At the r2SCAN meta-GGA level, an O atom (bonded to 2 In, 1 Ga and 1 Zn; to 3 In and 1 Ga without the defect; 2.97 Å from the defect) at an O vacancy holding one H (charge +1; as H on metal; the missing O was bonded to 1 In, 2 Ga and 1 Zn; nearest metals Zn at 2.0 Å, Ga at 2.2 Å, In at 2.3 Å, Zn at 3.3 Å and Ga at 3.4 Å) in InGaZnO4 in the amorphous state (remark: such values missed their lab check; a learned potential made the glass; includes a lasting rearrangement of the glass) shows a quadrupole coupling C_Q of ¹⁷O of -4.09 MHz and a field-gradient asymmetry η of 0.50.

At the LAK on r2SCAN geometries level, an O atom (bonded to 4 Ga; 2.78 Å from the defect) at an O vacancy (charge 0; the missing O was bonded to 3 Ga; nearest metals Ga at 1.6 Å, Ga at 1.7 Å, Ga at 2.4 Å, Ga at 2.8 Å and Ga at 3.2 Å) in amorphous In-Ga-Zn oxide (In:Ga:Zn = 1:4:1) (remark: such values missed their lab check; a learned potential made the glass) shows a quadrupole coupling C_Q of ¹⁷O of -2.45 MHz.

At the r2SCAN meta-GGA level, an O atom (bonded to 1 In and 3 Zn at 1.95 to 2.13 Å) in amorphous In-Ga-Zn oxide (In:Ga:Zn = 1:1:4) (defect-free, quenched sample 1) (remark: such values missed their lab check; a learned potential made the glass) shows a quadrupole coupling C_Q of ¹⁷O of -3.16 MHz and a field-gradient asymmetry η of 0.43.

At the r2SCAN with semicore states level, an O atom (bonded to 1 Ga and 2 Zn at 1.83 to 1.96 Å) in amorphous InGaZnO_x (In/Ga/Zn molar ratio 4/2/3) (non-defective cell, melt-quench realization 5) (remark: such values missed their lab check; a learned potential made the glass) shows a quadrupole coupling C_Q of ¹⁷O of 5.03 MHz.

At the r2SCAN meta-GGA level, an O atom (bonded to 2 In and 1 Zn; to 3 In and 1 Zn without the defect; 2.74 Å from the defect) at interstitial H (charge +1; as a hydroxyl; nearest metals Zn at 2.5 Å, Ga at 2.5 Å, In at 2.6 Å, In at 2.8 Å and In at 2.9 Å) in amorphous In-Ga-Zn oxide (In:Ga:Zn = 3:1:2) (remark: such values missed their lab check; a learned potential made the glass) shows a quadrupole coupling C_Q of ¹⁷O of 5.54 MHz and a field-gradient asymmetry η of 0.44.

According to LAK on r2SCAN geometries, an O atom (bonded to 4 In; 3.28 Å from the defect) at interstitial H (charge -1; as a hydroxyl; nearest metals In at 2.5 Å, In at 2.5 Å, In at 2.6 Å, In at 2.8 Å and In at 2.8 Å) in In2O3 in the amorphous state (remark: such values missed their lab check; a learned potential made the glass; it may ionize in a larger cell; metals trap two of the electrons, and in HSE06 such forms are almost never as stable as charge +1; includes a lasting rearrangement of the glass) has a quadrupole coupling C_Q of ¹⁷O of -2.23 MHz.

According to LAK on r2SCAN geometries, an O atom (bonded to 1 In, 1 Ga and 1 Zn; 3.64 Å from the defect) at interstitial H (charge -1; as H on metal; nearest metals Zn at 1.7 Å, Zn at 1.7 Å, Ga at 2.8 Å, Ga at 3.0 Å and Ga at 3.4 Å) in amorphous InGaZnO_x (In/Ga/Zn molar ratio 1/3/2) (remark: such values missed their lab check; a learned potential made the glass; usually not the lowest form at this charge) has a quadrupole coupling C_Q of ¹⁷O of 4.24 MHz.

According to HSE06 on r2SCAN geometries, an O atom (bonded to 3 In and 1 Ga at 1.97 to 2.17 Å) in amorphous InGaZnO_x (In/Ga/Zn molar ratio 2/1/1) (non-defective cell, melt-quench realization 2) (remark: such values missed their lab check; a learned potential made the glass) has a quadrupole coupling C_Q of ¹⁷O of 2.95 MHz.

According to HSE06 on r2SCAN geometries, an O atom (bonded to 2 In and 1 Ga; 2.96 Å from the defect) at an O vacancy holding one H (charge -1; as H on metal; the missing O was bonded to 1 In, 2 Ga and 1 Zn; nearest metals Ga at 1.8 Å, In at 2.0 Å, In at 2.2 Å, Zn at 2.5 Å and In at 3.2 Å) in amorphous InGaZnO_x (In/Ga/Zn molar ratio 1/2/1) (remark: such values missed their lab check; a learned potential made the glass; the structure isn't a minimum in HSE06; metals trap two of the electrons, and in HSE06 such forms are almost never as stable as charge +1) has a quadrupole coupling C_Q of ¹⁷O of 3.82 MHz.

According to LAK on r2SCAN geometries, an O atom (bonded to 4 In; 2.35 Å from the defect) at interstitial H (charge -1; as H on metal; nearest metals In at 1.8 Å, In at 2.0 Å, Ga at 2.8 Å, In at 3.0 Å and Ga at 3.1 Å) in amorphous In-Ga-O with In:Ga = 3:1 (remark: such values missed their lab check; a learned potential made the glass; usually not the lowest form at this charge; the sign means little, as η is near 1) has a quadrupole coupling C_Q of ¹⁷O of 2.95 MHz.

At the r2SCAN meta-GGA level, an O atom (bonded to 4 Zn; to 3 Zn without the defect; 3.45 Å from the defect) at an O vacancy (charge 0; the missing O was bonded to 2 In and 2 Zn; nearest metals In at 2.0 Å, In at 2.2 Å, Zn at 2.6 Å, Zn at 3.1 Å and In at 3.7 Å) in amorphous InGaZnO_x (In/Ga/Zn molar ratio 2/1/2) (remark: such values missed their lab check; a learned potential made the glass; it may ionize in a larger cell) shows a quadrupole coupling C_Q of ¹⁷O of 4.02 MHz and a field-gradient asymmetry η of 0.50.

At the r2SCAN meta-GGA level, an O atom (bonded to 2 In and 1 Ga at 1.82 to 2.23 Å) in amorphous InGaZnO_x (In/Ga/Zn molar ratio 2/2/1) (non-defective cell, melt-quench realization 2) (remark: such values missed their lab check; a learned potential made the glass) shows a quadrupole coupling C_Q of ¹⁷O of 4.87 MHz and a field-gradient asymmetry η of 0.33.

At the LAK on r2SCAN geometries level, an O atom (bonded to 3 Ga; 2.18 Å from the defect) at an O vacancy holding two H (charge 0; as two H on metals; the missing O was bonded to 3 Ga; nearest metals Ga at 2.0 Å, Ga at 2.0 Å, Ga at 2.5 Å, Ga at 3.2 Å and Ga at 3.6 Å) in amorphous In-Ga-O with In:Ga = 1:5 (remark: such values missed their lab check; a learned potential made the glass) shows a quadrupole coupling C_Q of ¹⁷O of 7.31 MHz.

At the LAK on r2SCAN geometries level, an O atom (bonded to 3 In and 1 Zn; 2.91 Å from the defect) at an O vacancy (charge 0; the missing O was bonded to 2 In and 2 Zn; nearest metals Zn at 2.1 Å, In at 2.3 Å, Zn at 2.3 Å, In at 2.5 Å and Zn at 2.9 Å) in amorphous InGaZnO_x (In/Ga/Zn molar ratio 5/1/6) (remark: such values missed their lab check; a learned potential made the glass; it may ionize in a larger cell) shows a quadrupole coupling C_Q of ¹⁷O of -1.94 MHz.

According to LAK on r2SCAN geometries, an O atom (bonded to 3 In and 1 Zn; 3.64 Å from the defect) at an O vacancy holding one H (charge -1; as H on metal; the missing O was bonded to 3 In; nearest metals In at 1.9 Å, In at 2.0 Å, In at 2.4 Å, In at 2.7 Å and Zn at 4.0 Å) in amorphous In-Zn oxide (In:Zn = 5:1) (remark: such values missed their lab check; a learned potential made the glass; the structure isn't a minimum in HSE06; it may ionize in a larger cell; metals trap two of the electrons, and in HSE06 such forms are almost never as stable as charge +1) has a quadrupole coupling C_Q of ¹⁷O of -2.65 MHz.